DFT results

| Compound | Space group | System | Method | Remark | Result |
|---|---|---|---|---|---|
| Ir | Fm-3m | cleavage fracture on a (111) plane decorated with As_Ir substitutional defects, arsenic sheet concentration 3.91/nm², equivalent to 1 in every 4 primitive planar cells, neutral supercell, split at an interlayer distance of 2.22 Å | r2SCAN | - | rigid separation energy (at a rigid opening of 0.25 Å) 0.446 J/m²; rigid separation energy (at a rigid opening of 0.45 Å) 1.091 J/m²; rigid separation energy (at a rigid opening of 0.65 Å) 1.740 J/m²; rigid separation energy (at a rigid opening of 0.9 Å) 2.431 J/m²; rigid separation energy (at a rigid opening of 1.4 Å) 3.340 J/m²; rigid separation energy (at a rigid opening of 2.2 Å) 3.934 J/m² |
| a-Si:H with 10 at.% H (H<sub>12</sub>Si<sub>108</sub> model) | - | reaction Si-H + NH3 → Si-NH2 + H2 of one molecule with one Si-H bond, for the bond that gave the lowest TS in the search | PBE0-D3(BJ) on r2SCAN+rVV10 geometries | barely checked against measurements; a learned potential made the glass; probably about 0.2 eV too low, to judge by coupled cluster on molecules | activation barrier (from the molecule's lowest state beside the bond) 0.72 eV |
| gas-phase dissociative electron attachment e⁻ + LaCl2(NHtBu) → LaCl2⁻ + NHtBu | - | - | ωB97M-V//ωB97X-D3(BJ) | not checked against measurements | thermochemical threshold energy at 0 K 2.81 eV |
| zincblende Si<sub>0.5</sub>Ge<sub>0.5</sub> | - | point defect Mn<sub>i</sub>, an ordered alloy, charge +1, spin 2, about C3v symmetry, nucleus: Ge with 4 Si at 2.39 to 2.47 Å and 1 Mn at 2.83 Å, 2.83 Å from the atom with the most spin, mean of 3 alike | r2SCAN on HSE06 geometries | the isotropic part lacks core polarization | isotropic ⁷³Ge hyperfine coupling a -2.04 MHz; axial ⁷³Ge hyperfine coupling b (A∥ = a + 2b) 0.25 MHz |
| aluminum nitride AlN | - | Ca<sub>Al</sub>–Mg<sub>Al</sub> pair, charge -1, spin 1/2, about Cs symmetry, nucleus: Al with 4 N at 1.86 to 1.89 Å, 1.86 Å from the atom with the most spin, mean of 2 alike | DD-PBE0 on HSE06 geometries | the isotropic part lacks core polarization | isotropic ²⁷Al hyperfine coupling a -29.1 MHz; axial ²⁷Al hyperfine coupling b (A∥ = a + 2b) 0.99 MHz |
| bare MgO(100) | - | F atom (bonded to B, and to Mg of the surface; one of 2 alike) of intact adsorbed BF3, coverage 0.71 per nm² | r2SCAN on r2SCAN+rVV10 geometries | - | Bader charge of F (ground state) -0.86 e; Bader charge of F (with the core hole, counting its charge) -0.04 e; adsorbate's gain of Bader electrons with the core hole (which overstates the charge transfer) 0.13 |
| gas-phase dissociative ionization e⁻ + CoCp(CO)(NCMe) → CoCp(CO) + MeCN⁺ + 2 e⁻ | - | NCMe: acetonitrile | r2SCAN-D4//ωB97X-D3(BJ) | not checked against measurements; the double hybrid and the other functionals disagree; a ground state's spin is unsure | thermochemical threshold energy at 0 K 12.57 eV |
| SiH<sub>3</sub>N(CH<sub>3</sub>)<sub>2</sub>* → SiH<sub>2</sub>N(CH<sub>3</sub>)<sub>2</sub>* + H* on the Si-terminated CoSi<sub>2</sub>(111) surface with 1.3 iPr-amd/nm² preadsorbed | - | 1.49 nm² cell, iPr-amd: N,N'-diisopropylacetamidinate | RPBE//rev-vdW-DF2 | the clean surface was searched harder than the layer; the clean surface's cell may differ in width; the clean surface's value is doubtful | energy of the transition state less that on the clean surface, both relative to the gas 1.67 eV |
| indium phosphide InP | F-43m | manganese on the indium sublattice at the P-core 30° Shockley partial dislocation, Burgers vector 1/6⟨112⟩, line along ⟨110⟩, glide plane (111), core structure: glide set, with its core atoms paired along the line, one defect per 16.7 Å of line | HSE06 on r2SCAN geometries | not checked against measurements | most stable charge state (at the core, Fermi level at mid-gap) -1 e; most stable charge state (in the bulk, Fermi level at mid-gap) -1 e; transition level above the bulk valence band (0/-1, in the bulk) 0.11 eV |
| transfer of one hydrogen atom from (CH3)2NNH2* to the surface, leaving CH3N(CH2)NH2*, on Rh(111) initially covered with 1.9 Cp rings/nm² | - | 1.57 nm² cell | harmonic transition-state theory on r2SCAN+rVV10//rev-vdW-DF2 | the same calculation in rev-vdW-DF2 missed its lab check on clean surfaces' barriers; the slab's lower magnetic state isn't used; may be too fast, as any rise to the separated fragments isn't counted | log10 of the forward rate constant in s⁻¹ (200 °C) 6.5; log10 of the forward rate constant in s⁻¹ (300 °C) 7.6; log10 of the forward rate constant in s⁻¹ (400 °C) 8.4 |
| Mg_2 on hydroxylated monoclinic HfO<sub>2</sub>(-111) (2.3 terminal, 2.3 bridging OH per nm²) | - | best structure from the search, no reaction with the substrate | PBEsol | the same calculation in r2SCAN+rVV10 missed its lab check; may include a change of the surface itself | binding energy per atom against isolated adatoms (positive if bound) 0.22 eV; energy to detach one atom as an isolated adatom 0.44 eV; energy per atom relative to the bulk metal 0.84 eV; binding energy per atom against free atoms (positive if bound) 0.87 eV |
| V-doped InGaZnO<sub>4</sub> (R3m, 11.1% of Ga sites substituted, 1.4×10²¹ cm⁻³) | - | Ga and Zn in different layers, q = 0 dopant with periodic images, r2SCAN lattice of the undoped host, site point group m | r2SCAN | not checked against measurements; the cell's shape limits the site symmetry; another form is close in energy, and other methods may prefer it | mean nearest-neighbor distance of V 1.958 Å; shortest nearest-neighbor distance of V 1.918 Å; longest nearest-neighbor distance of V 2.077 Å; displacement of V from the lattice site 0.06 Å; mean nearest-neighbor distance of the replaced atom in the undoped host 1.932 Å |
| amorphous In-Zn oxide (In:Zn = 1:2) | - | O atom (bonded to 4 Zn; 3.71 Å from the defect) at interstitial H (charge -1; as a hydroxyl; nearest metals Zn at 2.5 Å, Zn at 2.7 Å, In at 2.8 Å, Zn at 2.8 Å and In at 3.1 Å) | HSE06 on r2SCAN geometries | such values missed their lab check; a learned potential made the glass; it may ionize in a larger cell; metals trap two of the electrons, and in HSE06 such forms are almost never as stable as charge +1; includes a lasting rearrangement of the glass | quadrupole coupling C_Q of ¹⁷O -1.16 MHz |
| gallium nitride GaN | - | As<sub>N</sub>–Be<sub>i</sub> pair, defect charge +2, Cs point symmetry | HSE06 at r2SCAN's lattice | - | mean distance from Be to 3 N neighbours (for the defect's Be) 1.708 Å |
| Ru substitutional for Cu at the θ-CuAl<sub>2</sub> (211) twin boundary | - | Cu substitutional site, 0.5 Å off the boundary plane, 1 solute/0.74 nm² | r2SCAN | not checked against measurements | segregation energy from a substitutional site in bulk CuAl2 (negative if bound) -0.23 eV |
| adsorbed CO on β-Si<sub>3</sub>N<sub>4</sub>(0001) terminated with 6.0 Cl plus 6.0 NH per nm² | - | molecularly adsorbed at 0.67 per nm² | r2SCAN+rVV10 | - | deformation energy of the surface 0.00 eV; deformation energy of the adsorbate 0.00 eV; interaction energy of the deformed adsorbate and surface -0.09 eV; nonlocal dispersion term of the adsorption energy -0.07 eV; zero-point energy change on adsorption 0.01 eV; highest harmonic wavenumber of the adsorbate 2193 cm-1 |
| wurtzite GaN with Be on 25% of the cation sites and Zr on 25% of the cation sites | - | stress-free, one quasi-random Ga24Be12Zr12N48 cell | r2SCAN+rVV10 | - | effective coordination number of Ga 3.9; mean bond length of Ga 1.948 Å; effective coordination number of Be 3.5; mean bond length of Be 1.772 Å; effective coordination number of Zr 4.2; mean bond length of Zr 2.086 Å |
| PtAl<sub>2</sub> intermetallic | Fm-3m | fluorite structure, (111)[-1-12] shear, other stress components relaxed | r2SCAN | not checked against measurements; approximate; only a few wavevectors were tested | true stress at the first instability (by a soft phonon) 2.46 GPa; engineering shear strain at the first instability 9.0 % |
| the reaction CO* → C* + O* on Ni/Si-terminated NiSi(111) precovered with 8.6 CO per nm² | - | 1.16 nm² cell | RPBE//rev-vdW-DF2 | the barrier may be far too high, as the path may not begin at the reactant's lowest pose; the surface itself rearranges; the layer rearranges into a higher form than its reference, and a lower one may exist | energy of the transition state relative to the gas-phase reactant 1.61 eV; energy of the transition state less that on the clean surface, both relative to the gas 0.90 eV |
| alpha-Al<sub>2</sub>O<sub>3</sub> | - | Y<sub>Al</sub>–O<sub>i</sub> pair, charge -1, spin 1/2, about C1 symmetry, nucleus: Al with 7 O at 1.85 to 2.13 Å, 2.0 Å from the atom with the most spin | HSE06 | this charge is never the stable one; the isotropic part lacks core polarization | principal ²⁷Al hyperfine value (smallest in size) -26.8 MHz; principal ²⁷Al hyperfine value (middle in size) -28.1 MHz; principal ²⁷Al hyperfine value (largest in size) -29.9 MHz |
| otherwise clean germanium (001)-(2×1) surface | - | reaction SiH2CH3* → SiH(CH3)* + H* (decomposition of an adsorbed fragment; the group's H moves to a surface Ge atom that is two bonds from its site, and its Si atom bonds to a surface Ge atom that is two bonds from its site) at the two atoms of one dimer (Ge-SiH2CH3 and Ge-H), 2.56 nm² supercell | transition-state theory on RPBE//r2SCAN+rVV10 | r2SCAN+rVV10 missed its lab check on barriers; may be too high, as neighbouring dimers tilt alike at a saddle | log10 of the rate constant of crossing the barrier in s⁻¹ (300 °C) 2.9; log10 of the rate constant of crossing the barrier in s⁻¹ (400 °C) 4.2; log10 of the rate constant of crossing the barrier in s⁻¹ (500 °C) 5.3 |
| reaction Ti(CH3NCH2)(N(CH3)2)2(Cp)* → Ti(N(CH3)2)2(Cp)* + CH3NCH2* on Si-terminated TiSi(210) (axes b < c < a) | - | - | r2SCAN+rVV10//rev-vdW-DF2 | this method puts whole depositions too far uphill | reaction energy (each species adsorbed separately) -1.38 eV |
| HfO<sub>2</sub>:Gd (Pca2₁, 12.5% cation-site substitution, 3.12% of O sites vacant for charge balance) | - | (001) film, -2% biaxial strain, Hf<sub>28</sub>Gd<sub>4</sub>O<sub>62</sub> SQS cell, homogeneous polarization switching via the tetragonal phase | r2SCAN | the same calculation in r2SCAN+rVV10 missed its lab check; real films switch at far lower fields | intrinsic coercive field from the path's steepest slope (forward) 9.8 MV/cm; intrinsic coercive field from the path's steepest slope (backward) 3.3 MV/cm |
| titanium nitride Ti<sub>2</sub>N | P4<sub>2</sub>/mnm | Br<sub>i</sub> diffusion | RPBE on rescaled r2SCAN geometries | not checked against measurements; the small cell strains the saddle, raising its energy | migration barrier for diffusion along [001] (without zero-point energy) 0.09 eV; migration barrier for diffusion along [001] (with zero-point energy from r2SCAN) 0.08 eV |